Calculated properties

crystal & system & theory & remark & result \\
\hline
alpha-cristobalite SiO$_2$ (101) surface carrying 4.9 × 10¹⁴ single silanols/cm² & band of the bend of OH bonded to Ru and Si (mixed with the Si-O stretch of O bonded to Ru and Si; one mode per cell) at the reacting site after the step O-Ru(EtCp)* + N2H4 → O-Ru(NHNH2)* + EtCpH (earlier: Ru(EtCp)(dmpd) binds at O-H and loses dmpd as Hdmpd; dmpd = 2,4-dimethylpentadienyl), in-plane cell area of 1.6 nm² & r2SCAN+rVV10 & such values missed their lab check in r2SCAN+rVV10; the product may have lower forms & harmonic frequency 1044 cm^-1 \\
Ru(0001), with a quarter layer of O in hcp hollows (2×2) & band of the antisymmetric C-H stretch of CH3 bonded to O (2 modes per cell) at the reacting site after the step MeOH → OMe* + H* (MeOH dissociates at a bond to H), 1.0 nm² cell & rev-vdW-DF2 & such values missed their lab check in r2SCAN+rVV10; the product may have lower forms & intensity-weighted harmonic frequency ΣI_iω_i/ΣI_i 3018 cm^-1 \\
monoclinic O$_2$Zr & Si incorporated on the Zr sublattice neighboring C incorporated on the O sublattice, charge -2, at a 4-fold site of O, C1 symmetry, local vibrational mode: the highest of 2, shared by the defect's Si and C & HSE06 at r2SCAN's lattice & its lab check passed, but had no case like this; the structure may be metastable in r2SCAN & harmonic vibrational frequency 873 cm^-1 \\
ferroelectric orthorhombic HfO$_2$ & C incorporated on the O sublattice, charge +1, at a 4-fold site of O, C1 symmetry, local vibrational mode: the only one, mainly a stretch of O-C & RPBE at r2SCAN's lattice & its lab check passed, but had no case like this & harmonic vibrational frequency 895 cm^-1 \\